Simulation summary

When the P4₂/mnm CoF₂(110)/Pnma Ca₃SiO(001) heterojunction is calculated with r2SCAN+rVV10 with HSE06 band edges, the valence band offset of CoF₂ with respect to Ca₃SiO is -3.14 eV and the conduction band offset of CoF₂ with respect to Ca₃SiO is 1.27 eV.
We ran r2SCAN+rVV10 with HSE06 band edges on P21/c La2SiO5(100) on Pm-3m CsBr(110) and found that its valence band offset of La₂SiO₅ with respect to CsBr is -0.04 eV and its conduction band offset of La₂SiO₅ with respect to CsBr is 0.64 eV.
When the P3₁21 Te(101̄0)/P6₃mc AlN(101̄0) heterojunction is calculated with r2SCAN+rVV10 with HSE06 band edges, the valence band offset of Te with respect to AlN is 2.27 eV and the conduction band offset of Te with respect to AlN is -2.96 eV.
When the F4̄3m InP(110)/Fd3̄m Ge(110) heterojunction, fit 3 is calculated with r2SCAN+rVV10 with dielectric-dependent hybrid r2SCAN band edges (remark: this method missed its lab check), the valence band offset of InP with respect to Ge is -0.98 eV and the conduction band offset of InP with respect to Ge is -0.06 eV. In the lab, the interface of Ge with InP shows a valence band offset of 0.64 eV (Ge's edge is the higher, Ge overlayer on f substrate, photoemission) and a conduction band offset of 0.04 eV (Ge's edge is the higher, (110) face, amorphous Ge on InP(110), photoemission).